* Sc₄AlInN₆(0 1 0) surface in C2/m, no. 12, t_film = 14.0 Å: CHGNet 0.3.0 (machine-learned potential) γ_surf 1.25 J m⁻²
* B1 NaBr(0 0 1) surface, t_film = 8.9 Å: DFT (PBEsol) γ_surf 0.15 J m⁻²; vs experiment: surface energy = 0.178 J/m² ((001) face, extrapolated to 0 K, cleavage or contact angle)
* YAlO₃(112̄0) surface in R3̄c, no. 167, t_film = 8.0 Å: DFT (PBEsol) (remark: doubtful: it includes the strain energy of another functional's geometry) γ_surf 1.52 J m⁻²
* rock-salt HfN in Fm-3m, (001) surface, 6.8 Å film: DFT-LDA (remark: doubtful: it includes the strain energy of another functional's geometry) γ_surf 1.90 J m⁻²
* sphalerite-type CdSe(1 1 0) surface, t_film = 8.6 Å: PBE+D4 γ_surf 0.43 J m⁻²
* layered LiCoO2 in R-3m, (11-20) surface, 7.1 Å film: DFT (PBE) γ_surf 2.13 J m⁻²
* PtSn₄(0 0 1) surface in Ccce, no. 68, t_film = 6.4 Å: DFT (PBE) (remark: doubtful: it includes the strain energy of another functional's geometry) γ_surf 0.69 J m⁻²
* BeAgGaS₃(1 0 0) surface in P1̄, no. 2, t_film = 9.7 Å: DFT-LDA γ_surf 0.98 J m⁻²
* ordered In₀.₂Ga₀.₈As(112̄0) surface in R3m, no. 160, t_film = 6.1 Å: PET-OMat-S (machine-learned potential) γ_surf 0.53 J m⁻²
* CoPtGe₂(1 0 0) surface in Pmn2₁, no. 31, t_film = 7.2 Å: MACE-MPA-0 (machine-learned potential) γ_surf 1.39 J m⁻²
* Zr₂NiZnAl₂(0 1 0) surface in C2/m, no. 12, t_film = 7.6 Å: vdW-DF-C09 (remark: doubtful: it includes the strain energy of another functional's geometry) γ_surf 2.19 J m⁻²
* MoSi2-type Hf₂Cu(1 1 0) surface in I4/mmm, no. 139, t_film = 6.6 Å: r2SCAN+rVV10 (remark: doubtful: it includes the strain energy of another functional's geometry) γ_surf 2.33 J m⁻²
* In₄O₃Te₃(0 1 0) surface in Cm, no. 8, t_film = 6.3 Å: DFT (r2SCAN) (remark: doubtful: it includes the strain energy of another functional's geometry) γ_surf 0.46 J m⁻²
* CuPt-ordered Ga2AsSb in R3m, (11-20) surface, 6.3 Å film: DFT (PBE) γ_surf 0.49 J m⁻²
* MnFeAl₂Sn₂(0 0 1) surface in P4̄m2, no. 115, t_film = 12.0 Å: DFT (PBEsol) γ_surf 1.01 J m⁻²
* NbMo₅(0 1 0) surface in Cmmm, no. 65, t_film = 8.9 Å: DFT (PBEsol) γ_surf 3.00 J m⁻²